DFT results

cubic Laves phase LaAl2 [Fd-3m], at 6 GPa
functional: DFT (PBEsol)
DOS within ~0.2 eV of E<sub>F</sub>: 0.592 states/eV per atom